We ran r2SCAN ΔSCF on a Ga atom (neighbours O at 1.84, 1.90, 1.96, 2.00 and 2.07 Å; nearest metal Zn at 2.94 Å; 2.48 Å from the defect) at interstitial H (charge +1; as a hydroxyl; nearest metals Ga at 2.5 Å, Zn at 2.6 Å, Zn at 2.7 Å, In at 2.7 Å and Zn at 3.1 Å) in a-InGaZnO4 (remark: not checked against measurements; a learned potential made the glass; without the cell's charged background, about 0.2 eV higher per unit of positive charge) and found that its core-level Ga 2p binding-energy shift (relative to its element's mean in the defect-free film) is 0.17 eV.